Simulation summary

Zr solute at the Σ13 (431)/[-111] symmetrical tilt grain boundary of bcc Mo, 1 solute atom per 1.01 nm²; PBEsol (remark: the same calculation in r2SCAN missed its lab check); segregation energy from a substitutional site in bulk Mo (negative if bound) (most stable site): -0.85 eV